Calculated properties

| formula | space group | system | method | remark | result |
|---|---|---|---|---|---|
| orthorhombic NbTi3Si2 | Cmmm | - | MS1 | doubtful: it includes the strain energy of another functional's geometry | ΔH_f -0.49 eV per atom |
| orthorhombic WTi5 | Cmmm | - | optB88-vdW | - | DOS within ~0.2 eV of E_F 1.554 states/eV per atom |
| tetragonal Al6PAs3Sb2 | P-4m2 | - | LDA | doubtful: it includes the strain energy of another functional's geometry | ΔH_f -0.34 eV per atom |
| hexagonal NaKRbAs | P63mc | - | BLYP | - | average volume per atom 37.7 A^3/atom |
| tetragonal In2ZnGeN4 | I-42m | - | r2SCAN | without LO-TO splitting | highest optical phonon frequency at Γ 698 cm^-1 |
| trigonal ZrHfS2Te2 | P-3m1 | - | rVV10 | - | minimum optical phonon frequency ω_min at the Γ point (imaginary modes negative) 25.57 cm^-1 |
| trigonal ordered Cd0.5Zn0.5S | P3m1 | under biaxial strain of -1% in the (0001) plane | MACE-MPA-0 (machine-learned potential) | - | ΔE vs. the undeformed cell 1.561 meV/atom; mean in-plane stress (negative in compression) -1.096 GPa |
| In3PtSn8 | Pm-3m | - | HSE06 | - | ΔH_f 0.01 eV per atom |